Simulation summary

## (0001) kutnohorite CaMn(CO₃)₂ surface, top layer a half layer of Ca, then CO₃, from the bulk band edges
DFT-HSE06 results
valence band maximum below the vacuum level: 5.83 eV

## YScTe3 [P21/m], (10-1) surface, ending in Te over Te and Sc, from the bulk band edges
r2SCAN+rVV10 results
valence band maximum below the vacuum level: 5.32 eV